{"compound": "monoclinic InGaZnO₄", "space_group": "P2/m", "system": "O-site vacancy (V_O), Ga and Zn ordered in rows, charge +2, on the O site with 1 Ga at 1.94 Å and 3 In at 2.21 to 2.23 Å, atom: O with 2 Ga at 1.89 to 1.90 Å and 2 Zn at 2.06 Å, 4.1 Å from the defect", "method": "PBEsol ΔSCF on r²SCAN geometries", "remark": "such values missed their lab check", "ΔE_B(O 1s) relative to the same site in the perfect lattice [eV]": 1.42, "O 1s core-level binding energy shift relative to the average over O sites in the perfect crystal [eV]": 1.52}